First-principles data

| formula | system | theory | remark | lower limit of the ALD temperature window (scanned from 50 to 400 °C) [°C] |
|---|---|---|---|---|
| rhodium thermal ALD on Rh(111), metal precursor [RhCl(CO)2]2, co-reactant N2O | doses: 10 Pa for 2 s then 100 Pa for 10 s, with 5 s purges | a mean-field microkinetic model on optB88-vdW//rev-vdW-DF2 (worse than guessing on published processes) | this model missed its lab check; the model has no sink for the precursor's carbon, so any that stays limits growth; near this end, growth may be false, as it's under a layer whose volatility is assumed | 225 |
| thermal ALD of Ru on Ru(0001) from Ru(tmm)(CO)3, then O2 | doses: 10 Pa for 2 s then 100 Pa for 10 s, with 5 s purges, tmm: trimethylenemethane | a mean-field microkinetic model on r2SCAN+rVV10//rev-vdW-DF2 (worse than guessing on published processes) | this model missed its lab check; the model has no sink for the precursor's carbon, so any that stays limits growth | 150 |